Calculations on a Te atom occupying an O lattice site (Te_O) in monoclinic HfO2 (P21/c) (on the O site with 3 Hf neighbours at a mean 2.08 Å, net spin 1 μB at charge +3 and 0 μB at charge +2, in a metastable form at charge +3) with DD-r2SCAN (remark: it has rearranged away from the named sites; one charge is never the lowest (negative U); the host also self-traps holes; such values missed their lab check) yield a photoluminescence linewidth at 0 K for recombination of a valence-band hole with the defect in charge state +2 of 0.49 eV.

Calculations on a Zr atom occupying a Si lattice site (Zr_Si) in β-Si3N4 (net spin 1 μB at charge -1 and 0 μB at charge -2) with DD-r2SCAN (remark: such values missed their lab check) yield a photoluminescence linewidth at 0 K for recombination of a valence-band hole with the defect in charge state -2 of 0.75 eV.